Computed values

WCrAlC (space group P63mc) by r2SCAN => cell volume per atom 12.1 A^3/atom